First-principles data

PuOBr (P4/nmm), (100) surface, 4.0 Å film
functional: r²SCAN
ionization energy: 4.21 eV

Ruddlesden–Popper Sr3Ti2O7 (I4/mmm), Mg at the Ti position, 1 in every 8 substituted
functional: optB88-vdW
net spin moment of the cell: 2 μB
largest spin moment on one atom: 0.294 μB